Computed values

GGA-PBEsol run on Cr₂BrCl₅, two-dimensional crystal (remark: doubtful: the cell and its end members may not have kept one structure) finished: E_mix (reference: CrCl₃ and CrBr₃ sheets of the same type) = 1.895 meV per atom